DFT results

Crystal & Case & Theory & Remark & Result \\
\hline
zincblende Ge$_{0.5}$Si$_{0.5}$ & W incorporated on the Ge sublattice, ordered supercell, q = 0, 2 unpaired spins, defect density 1e20 cm⁻³ & r2SCAN + T-matrix and Boltzmann transport & this method missed its lab check; leaves out scattering by the defect's spin or reorientation; the real, disordered material conducts heat much less well & average phonon-defect scattering rate at 0.5 THz due to force-constant changes only 0.018 ns⁻¹; average phonon-defect scattering rate at 1 THz due to force-constant changes only 0.29 ns⁻¹; average phonon-defect scattering rate at 1.5 THz due to force-constant changes only 1.7 ns⁻¹; average phonon-defect scattering rate at 2 THz due to force-constant changes only 7.3 ns⁻¹; average phonon-defect scattering rate at 3 THz due to force-constant changes only 59 ns⁻¹; average phonon-defect scattering rate at 4 THz due to force-constant changes only 41 ns⁻¹ \\
ferroelectric orthorhombic hafnium oxide & missing O atom, charge +1, spin 1/2, on the O site with 3 Hf at a mean 2.10 Å, about C1 symmetry, nucleus: O with 3 Hf at 2.01 to 2.19 Å, 3.73 Å from the atom with the most spin & DFT-HSE06 & the electron may be partly the host's own & smallest-magnitude principal value of the ¹⁷O hyperfine tensor -6.01 MHz; oxygen-17 hyperfine interaction tensor eigenvalue with the middle absolute value -6.19 MHz; ¹⁷O HFC principal value A$_{ii}$ (greatest in magnitude) -12.8 MHz; A$_{iso}$^core(¹⁷O) 1.49 MHz \\
amorphous mixed oxide of indium, gallium and zinc in the atomic proportions 3:1:2 & In atom (bonded to 5 O; 2.77 Å from the defect) at interstitial H (charge +1; as a hydroxyl; nearest metals Ga at 2.7 Å, In at 2.8 Å, In at 2.8 Å, In at 2.8 Å and Zn at 2.9 Å) & HSE06 on r2SCAN geometries & such values missed their lab check, which had only other elements; a learned potential made the glass; includes a lasting rearrangement of the glass & ¹¹⁵In NQCC (C_Q) 151 MHz \\
gaseous GaBr3(NHMe2) & name: tribromo(dimethylamine)gallium & PBE0-D3(BJ)//ωB97X-D3(BJ) & not checked against measurements & vertical IE 9.51 eV; first adiabatic ionization energy 9.12 eV; adiabatic electron affinity E$_{ea}$ 0.94 eV; VDE of the anion 2.43 eV \\